Calculated properties

compound & method & −ΔE_ads(H₂O) [kJ mol⁻¹] & ρ [g/cc] & largest free sphere diameter [angstrom] \\
\hline
Hf in siliceous CHA zeolite containing 3 Ge & r2SCAN-D4 & 91.8 & 2.07 & 3.6 \\